Task: estimate the DFT (PBEsol) result for Rb4Br3I [Cmmm].
Answer: bulk modulus K 13 GPa

Q: What does DFT (PBEsol) give for Ta$_3$PdZn$_2$ [P4/mmm, #123]?
A: The bulk modulus K is 190 GPa.

Q: What does DFT (PBEsol) give for LaPtSb [I4$_1$md, #109]?
A: The bulk modulus K is 104 GPa.

Q: What does PET-OMat-S+D3(BJ) (machine-learned potential) give for AsSeBr [R3m, #160]?
A: The bulk modulus K is 18 GPa.